Calculated properties

- gaseous Al(CF3)3, name: tris(trifluoromethyl)aluminium: binary-encounter-Bethe (BEB) theory on G0W0 levels//ωB97X-D3(BJ) (remark: not checked against measurements) total ionization cross section at an incident electron energy of 15 eV 0.272 Å², total ionization cross section at an incident electron energy of 20 eV 2.06 Å², total ionization cross section at an incident electron energy of 30 eV 7.20 Å², total ionization cross section at an incident electron energy of 50 eV 13.1 Å², total ionization cross section at an incident electron energy of 70 eV 15.7 Å², total ionization cross section at an incident electron energy of 100 eV 16.9 Å²
- gaseous CHF2CF2CH2F, name: 1,1,2,2,3-pentafluoropropane: binary-encounter-Bethe (BEB) theory on G0W0 levels//ωB97X-D3(BJ) (remark: not checked against measurements) total ionization cross section at an incident electron energy of 15 eV 0.139 Å², total ionization cross section at an incident electron energy of 20 eV 1.44 Å², total ionization cross section at an incident electron energy of 30 eV 4.97 Å², total ionization cross section at an incident electron energy of 50 eV 9.01 Å², total ionization cross section at an incident electron energy of 70 eV 10.7 Å², total ionization cross section at an incident electron energy of 100 eV 11.5 Å²